tetragonal Ba2TiSnO6 (space group P4mm, no. 99) (+3% uniaxial strain along [110], other dimensions held) was studied in PBEsol, where its average distance from each atom to its closest neighbor equals 2.147 Å, its minimum first-shell distance around O equals 1.810 Å and its maximum distance from O to its first-shell neighbors equals 2.136 Å.

monoclinic Pb2ZrSnSe6 (space group Cm, no. 8) (+1.5% shear strain between [100] and [010]) was studied in r2SCAN, where its average distance from each atom to its closest neighbor equals 2.595 Å, its minimum first-shell distance around Sn equals 2.479 Å and its maximum distance from Sn to its first-shell neighbors equals 2.632 Å.

hexagonal La3AgSiS7 (space group P63, no. 173) (-2.25% uniaxial strain along [0001], other dimensions held) was studied in r2SCAN, where its average distance from each atom to its closest neighbor equals 2.422 Å, its minimum first-shell distance around S equals 2.088 Å and its maximum distance from S to its first-shell neighbors equals 2.443 Å.

Within PBEsol, tetragonal CsN2 (space group I4/mmm, no. 139) (on the lattice of CsO2) is found to have an average distance from each atom to its closest neighbor of 1.775 Å and an average distance from the N site to its first coordination shell of 1.168 Å.

Within PBE, trigonal TiO2 (space group P3121, no. 152) (+1% uniaxial strain along [0001], other dimensions held) is found to have an average distance from each atom to its closest neighbor of 1.825 Å, a minimum first-shell distance around O of 1.825 Å and a maximum distance from O to its first-shell neighbors of 1.825 Å.

Within PBEsol, trigonal ordered Hf0.5Ti0.5N (space group P3m1, no. 156) (+1% uniaxial strain along [1-100], other dimensions held) is found to have an average distance from each atom to its closest neighbor of 2.170 Å, a minimum first-shell distance around N of 2.127 Å and a maximum distance from N to its first-shell neighbors of 2.246 Å.

Within PBE, GeO2 (space group I-4m2) (remark: doubtful) is found to have an average distance from each atom to its closest neighbor of 1.780 Å and an avg. NN distance at the Ge site (4 neighbors) of 1.782 Å.

Within PBEsol, tetragonal Gd2CuO4 (space group I4/mmm, no. 139) (on the lattice of Pr2CuO4) is found to have an average distance from each atom to its closest neighbor of 2.138 Å and an avg. NN distance at the Gd site (8 neighbors) of 2.454 Å.

Within r2SCAN+D3(BJ), triclinic ordered Sb2Se1.5Te1.5 (space group P-1, no. 2) (+2% biaxial strain in the (001) plane, other dimensions held) is found to have an average distance from each atom to its closest neighbor of 2.889 Å, a minimum first-shell distance around Se of 2.773 Å and a maximum distance from Se to its first-shell neighbors of 3.168 Å.

Within PBE+D3(BJ), monoclinic SO6I2 (space group C2/c, no. 15) (+0.75% shear strain between [010] and [100]) is found to have an average distance from each atom to its closest neighbor of 1.720 Å, a minimum first-shell distance around I of 1.996 Å and a maximum distance from I to its first-shell neighbors of 2.017 Å.

Within PBEsol, tetragonal MnFePd6 (space group P4/mmm, no. 123) (on the lattice of MnFeNi6) is found to have an average distance from each atom to its closest neighbor of 2.469 Å and an avg. NN distance at the Pd site (12 neighbors) of 2.475 Å.

Within rev-vdW-DF2, hexagonal ordered W0.75Mo0.25Se2 (space group P-6m2, no. 187) (on the lattice of W3MoS8) is found to have an average distance from each atom to its closest neighbor of 2.509 Å and an avg. NN distance at the Se site (3 neighbors) of 2.509 Å.

Within PBEsol, rhombohedral HfZrCN (space group R3m, no. 160) (+3% biaxial strain in the (0001) plane, other dimensions held) is found to have an average distance from each atom to its closest neighbor of 2.327 Å, a minimum first-shell distance around Hf of 2.317 Å and a maximum distance from Hf to its first-shell neighbors of 2.328 Å.

Within r2SCAN, Mg3ZnTe4 (space group Cmmm) (+3% uniaxial strain along [001], other dimensions held) is found to have an average distance from each atom to its closest neighbor of 2.826 Å, a minimum first-shell distance around Te of 2.662 Å and a maximum distance from Te to its first-shell neighbors of 3.172 Å.

Within PBE, cubic SrTiO3 (on the lattice of BaTiO3) is found to have an average distance from each atom to its closest neighbor of 2.182 Å and an avg. NN distance at the Sr site (12 neighbors) of 2.849 Å.

Within PBE, cubic AgCu2Sn (space group Fm-3m, no. 225) (+4.5% biaxial strain in the (111) plane, other dimensions held) is found to have an average distance from each atom to its closest neighbor of 2.758 Å, a minimum first-shell distance around Sn of 2.751 Å and a maximum distance from Sn to its first-shell neighbors of 2.879 Å.

monoclinic MoReSe4 (space group Cm, no. 8) (on the lattice of MoReS4) was studied in rev-vdW-DF2, where its average distance from each atom to its closest neighbor equals 2.498 Å and its avg. NN distance at the Se site (3 neighbors) equals 2.511 Å.

Sn4SSeTe2 (space group Pmm2) (on the lattice of Hg4SSeTe2) was studied in PBE, where its average distance from each atom to its closest neighbor equals 2.884 Å and its avg. NN distance at the Sn site (6 neighbors) equals 2.969 Å.

Within PBE, tetragonal Sr3HfRuO7 (space group I4mm, no. 107) (+1.6% biaxial strain in the (001) plane, other dimensions held) is found to have an average distance from each atom to its closest neighbor of 2.176 Å, a minimum first-shell distance around Sr of 2.446 Å and a maximum distance from Sr to its first-shell neighbors of 2.965 Å.

Within PBEsol, hexagonal Au6CSi2 (space group P-62m, no. 189) (remark: doubtful) is found to have an average distance from each atom to its closest neighbor of 2.462 Å and an avg. NN distance at the C site (6 neighbors) of 2.209 Å.

Ba2LaAsO6 (space group C2/m) (on the lattice of Ba2LaSbO6) was studied in PBEsol, where its average distance from each atom to its closest neighbor equals 2.182 Å and its avg. NN distance at the As site (6 neighbors) equals 1.911 Å.

Within PBE, antifluorite Rb2S (space group Fm-3m, no. 225) (-3% biaxial strain in the (001) plane, other dimensions held) is found to have an average distance from each atom to its closest neighbor of 3.311 Å, a minimum first-shell distance around Rb of 3.311 Å and a maximum distance from Rb to its first-shell neighbors of 3.311 Å.

Hf2SeTe3 (space group P3m1) (on the lattice of Mo2SeTe3) was studied in r2SCAN+rVV10, where its average distance from each atom to its closest neighbor equals 2.755 Å and its avg. NN distance at the Hf site (6 neighbors) equals 2.778 Å.

Within PBE, cubic InPb (space group Pm-3m, no. 221) (on the lattice of LiPb) is found to have an average distance from each atom to its closest neighbor of 3.087 Å and an avg. NN distance at the In site (8 neighbors) of 3.087 Å.